First-principles data

According to PBEsol, NaMgVO4 in Cmcm (remark: doubtful) has a mean electron mass of 5.24 m_e.
At the r2SCAN+D3(BJ) level, NbF5 (niobium pentafluoride) in I4/m shows a theoretical band gap of 5.02 eV.
At the PBE level, YNbO4 (yttrium niobate) in Pmc2_1 shows a lattice constant a of 3.441 Å, a lattice constant b of 5.654 Å, a lattice constant c of 7.698 Å, a density of 5.451 g/cm³ and a mean distance to the nearest neighbour of 2.043 Å. When YNbO4 (β-fergusonite, C2/c) is measured, the density is 5.57 g/cm³ (calculated from cell).
At the SevenNet-0 (machine-learned potential) level, InAlO3 in R-3 shows a volume of 10.9 Å³/atom.